* HfGe2O6 (space group C2/c, no. 15): DFT-HSE06 computed least direct gap 5.93 eV
* LiAlSnSiN4 (space group P21/c, no. 14): DFT-HSE06 computed least direct gap 3.76 eV
* B3S3F3 (space group P63/m, no. 176): optB86b-vdW computed least direct gap 3.88 eV
* CaCd2ZnS4 (space group Pc): DFT-HSE06 computed least direct gap 2.98 eV, computed band gap with spin-orbit coupling 2.96 eV